Calculated properties

According to r²SCAN, Sc2MgIr4Al [P4/mmm, No. 123] has an average Bader volume of Sc of 8.9 Å³, an average Bader volume of Mg of 4.9 Å³, an average Bader volume of Ir of 23.6 Å³ and an average Bader volume of Al of 5.3 Å³.
According to r²SCAN, Ca2MgRh5Si2 [P4/mbm, No. 127] has an average Bader volume of Ca of 12.1 Å³, an average Bader volume of Mg of 6.0 Å³, an average Bader volume of Rh of 22.5 Å³ and an average Bader volume of Si of 10.2 Å³.
At the r²SCAN level, MnIrCuGa [F-43m, No. 216] shows an average Bader volume of Mn of 10.3 Å³, an average Bader volume of Ir of 20.4 Å³, an average Bader volume of Cu of 11.8 Å³ and an average Bader volume of Ga of 11.7 Å³.
At the r²SCAN level, ZrTaB3 [Cmcm, No. 63] shows an average Bader volume of Zr of 11.3 Å³, an average Bader volume of Ta of 13.4 Å³ and an average Bader volume of B of 9.5 Å³.